Calculated properties

| crystal | system | theory | remark | isotropic ⁷⁵As hyperfine coupling a [MHz] | axial ⁷⁵As hyperfine coupling b (A∥ = a + 2b) [MHz] |
|---|---|---|---|---|---|
| gallium monoarsenide (GaAs) | B-vacancy pair (BGa–VGa), charge 0, spin 3/2, about Cs symmetry, nucleus: As with 1 B at 2.16 Å and 3 Ga at 2.49 Å, 3.47 Å from the atom with the most spin | r2SCAN on HSE06 geometries | the ground state is unsure; the isotropic part lacks core polarization; in a test radical the isotropic part was over 25% off the all-electron value | 25.7 | 5.69 |